{"formula": "CuPS", "sg": "Pnma, orthorhombic", "xc": "rev-vdW-DF2", "enthalpy of formation [eV per atom]": -0.26}